Simulation summary

DFT-LDA predicts that PtNiPd2Ge4 [Pm] (-1.6% (001) biaxial strain) has a density of states within about 0.2 eV of the Fermi energy of 0.330 states/eV per atom, a strain energy of 4.833 meV/atom and an average in-plane stress (σxx + σyy)/2 (tensile > 0) of -3.289 GPa.